{"compound": "amorphous InGaZnO4 of low density (5.53 g/cm³)", "system": "In atom (bonded to 6 O at 2.11 to 2.24 Å), defect-free, quenched sample 8", "method": "LAK on r2SCAN geometries", "remark": "such values missed their lab check, which had only other elements; a learned potential made the glass", "C_Q(¹¹⁵In) [MHz]": 144}